DFT results

* RhNiCu2 (C2/m): DFT (PBEsol) shortest distance between two atoms 2.498 Å
* monoclinic CsCo3O6 (No. 12): DFT (r2SCAN) shortest distance between two atoms 1.870 Å